Simulation summary

gaseous SnCl2(OMe), name: dichloro(methoxo)tin by G0W0@ωB97X-D3(BJ)//ωB97X-D3(BJ) (remark: not checked against measurements) => binding energy of occupied level 1 counted down from the HOMO, degenerate levels counted once 9.5 eV, binding energy of occupied level 2 counted down from the HOMO, degenerate levels counted once 10.9 eV, binding energy of occupied level 3 counted down from the HOMO, degenerate levels counted once 11.2 eV, binding energy of occupied level 4 counted down from the HOMO, degenerate levels counted once 11.8 eV, binding energy of occupied level 5 counted down from the HOMO, degenerate levels counted once 11.8 eV, binding energy of occupied level 6 counted down from the HOMO, degenerate levels counted once 12.1 eV